First-principles data

## monoclinic CoLa₄Ru (space group P2₁/c, monoclinic)
r2SCAN meta-GGA results
L* (CIELAB colour): 79
CIELAB red-green coordinate a*: 1
colour coordinate b*: 2
CIELAB chroma C*: 2

## cubic Cu₄InSc (space group F4̄3m, cubic)
r2SCAN meta-GGA results
L* (CIELAB colour): 87
CIELAB red-green coordinate a*: 1
colour coordinate b*: 9
CIELAB chroma C*: 9

## Ag3Zn2Ga2 (space group C2/m)
r2SCAN meta-GGA results
L* (CIELAB colour): 90
CIELAB red-green coordinate a*: 0.00
colour coordinate b*: 0.00
CIELAB chroma C*: 0.00

## orthorhombic Au₅Mg₆Sn (space group Immm, orthorhombic)
r2SCAN meta-GGA results
L* (CIELAB colour): 95
CIELAB red-green coordinate a*: 0.00
colour coordinate b*: 0.00
CIELAB chroma C*: 1

## tetragonal NiTiZr₂ (space group P4mm, tetragonal)
r2SCAN meta-GGA results
L* (CIELAB colour): 82
CIELAB red-green coordinate a*: 2
colour coordinate b*: 8
CIELAB chroma C*: 8

## trigonal P₇Rh₁₂Y₂ (space group P3̄, trigonal)
r2SCAN meta-GGA results
L* (CIELAB colour): 76
CIELAB red-green coordinate a*: 0.00
colour coordinate b*: 0.00
CIELAB chroma C*: 0.00

## Sc5Ru4Sn (space group P4/mmm)
r2SCAN meta-GGA results
L* (CIELAB colour): 75
CIELAB red-green coordinate a*: 1
colour coordinate b*: 5
CIELAB chroma C*: 5

## orthorhombic AgCaLaPt (space group Amm2, orthorhombic)
r2SCAN meta-GGA results
L* (CIELAB colour): 73
CIELAB red-green coordinate a*: 1
colour coordinate b*: 2
CIELAB chroma C*: 2

## tetragonal Al₂HfSc (space group P4/mmm, tetragonal)
r2SCAN meta-GGA results
L* (CIELAB colour): 77
CIELAB red-green coordinate a*: -1
colour coordinate b*: 4
CIELAB chroma C*: 4

## cubic Co₂TiZn (space group Fm3̄m, cubic)
r2SCAN meta-GGA results
L* (CIELAB colour): 77
CIELAB red-green coordinate a*: 0.00
colour coordinate b*: -3
CIELAB chroma C*: 3

## cubic MgNiTiZn (space group F4̄3m, cubic)
r2SCAN meta-GGA results
L* (CIELAB colour): 77
CIELAB red-green coordinate a*: -4
colour coordinate b*: 1
CIELAB chroma C*: 4

## tetragonal Ca₃ScSe₄ (space group P4/mmm, tetragonal)
r2SCAN meta-GGA results
L* (CIELAB colour): 42
CIELAB red-green coordinate a*: -3
colour coordinate b*: -13
CIELAB chroma C*: 13

## GdNiAl2 (space group Cmcm)
r2SCAN meta-GGA results
L* (CIELAB colour): 78
CIELAB red-green coordinate a*: -2
colour coordinate b*: 4
CIELAB chroma C*: 4

## cubic Ge₆Ni₇Zr₄ (space group Im3̄m, cubic)
r2SCAN meta-GGA results
L* (CIELAB colour): 76
CIELAB red-green coordinate a*: 1
colour coordinate b*: 3
CIELAB chroma C*: 3

## rhombohedral HfS₂Sn (space group R3̄m, rhombohedral)
r2SCAN meta-GGA results
L* (CIELAB colour): 74
CIELAB red-green coordinate a*: -1
colour coordinate b*: 18
CIELAB chroma C*: 19

## TiIrZn2 (space group Pmmn)
r2SCAN meta-GGA results
L* (CIELAB colour): 78
CIELAB red-green coordinate a*: 4
colour coordinate b*: 3
CIELAB chroma C*: 5

## orthorhombic Nb₃Rh₄Zn (space group Pmma, orthorhombic)
r2SCAN meta-GGA results
L* (CIELAB colour): 82
CIELAB red-green coordinate a*: 0.00
colour coordinate b*: 3
CIELAB chroma C*: 3

## antiperovskite CCo₃Sn
r2SCAN meta-GGA results
L* (CIELAB colour): 72
CIELAB red-green coordinate a*: -7
colour coordinate b*: 7
CIELAB chroma C*: 10

## Hf4ZnC2S (space group P-6m2)
r2SCAN meta-GGA results
L* (CIELAB colour): 72
CIELAB red-green coordinate a*: 6
colour coordinate b*: 5
CIELAB chroma C*: 8

## orthorhombic Ga₅HfRu₆ (space group Cmmm, orthorhombic)
r2SCAN meta-GGA results
L* (CIELAB colour): 69
CIELAB red-green coordinate a*: -4
colour coordinate b*: -4
CIELAB chroma C*: 6

## tetragonal AuTa₃ (space group P4/mmm, tetragonal)
r2SCAN meta-GGA results
L* (CIELAB colour): 77
CIELAB red-green coordinate a*: 6
colour coordinate b*: 1
CIELAB chroma C*: 6

## cubic S₈ScY₆ (space group Fm3̄m, cubic)
r2SCAN meta-GGA results
L* (CIELAB colour): 60
CIELAB red-green coordinate a*: 27
colour coordinate b*: 56
CIELAB chroma C*: 62

## tetragonal MoPdTa₆ (space group I4/mmm, tetragonal)
r2SCAN meta-GGA results
L* (CIELAB colour): 82
CIELAB red-green coordinate a*: 1
colour coordinate b*: 3
CIELAB chroma C*: 3

## rhombohedral GdO₂Y (space group R3̄m, rhombohedral)
r2SCAN meta-GGA results
L* (CIELAB colour): 71
CIELAB red-green coordinate a*: 4
colour coordinate b*: 6
CIELAB chroma C*: 7